We ran r²SCAN+U on SrFe5OsO11 (strontium iron osmium oxide) (P-3m1, trigonal) and found that its V/N is 11 Å³ per atom. When N2 Si1 Yb1 (P21/c, monoclinic) is calculated with DFT-r2SCAN, the V/N is 13 Å³ per atom. When HfSi6 (hafnium silicide) (Cmcm, orthorhombic) is calculated with DFT-r2SCAN, the V/N is 19 Å³ per atom. When CaMnNbN3 (calcium manganese niobium nitride) (Cc, monoclinic) is calculated with DFT-r2SCAN, the V/N is 15 Å³ per atom. We ran DFT-r2SCAN on Co6 Ge2 Mn3 P1 (Immm, orthorhombic) and found that its V/N is 11 Å³ per atom. When Cr2Si (C2/m) is calculated with DFT-r2SCAN, the V/N is 12 Å³ per atom. When ordered Mg0.8Hg0.2O (P63/mmc, hexagonal) is calculated with r²SCAN+rVV10, the V/N is 11 Å³ per atom. We ran DFT-r2SCAN on Y3CuO5 (yttrium copper oxide) (P63/mmc, hexagonal) and found that its V/N is 15 Å³ per atom. When the Ti-Au compound TiAu6 (P63/m, hexagonal) is calculated with DFT-r2SCAN, the V/N is 17 Å³ per atom. When FeScMoO4 (iron scandium molybdenum oxide) (Imma, orthorhombic) is calculated with r²SCAN+U, the V/N is 12 Å³ per atom. When SnMoO3 (tin molybdenum oxide) (P21/c, monoclinic) is calculated with r²SCAN+rVV10, the V/N is 14 Å³ per atom. We ran DFT-r2SCAN on Cr4B (P-4m2) (no spin) and found that its V/N is 10 Å³ per atom.